First-principles data

- cubic indium(III) phosphide (InP) (F-43m, No. 216), In-site Ni at the 30° P-core Shockley partial, Burgers vector 1/6⟨112⟩, line along ⟨110⟩, glide plane (111), core structure: glide set, with its core atoms paired along the line, one defect per 16.7 Å of line: r2SCAN (remark: this method missed its lab check in Si; includes the potential of a charged line, which depends on the cell) E_b to the dislocation (E_b > 0 attractive), E_F − E_VBM = 0.49 eV 0.49 eV, E_b to the dislocation (E_b > 0 attractive), E_F − E_VBM = 0.99 eV 0.49 eV
- cubic cadmium(II) telluride (CdTe) (F-43m, No. 216), V_Te defect at the 30° Shockley partial with Te core, Burgers vector 1/6⟨112⟩, line along ⟨110⟩, glide plane (111), lowest core structure found, one defect per 18.5 Å of line: HSE06 on r2SCAN geometries (remark: the same calculation in r2SCAN missed its lab check in Si; includes the potential of a charged line, which depends on the cell) defect–dislocation binding energy for q = +2, positive for attraction 1.71 eV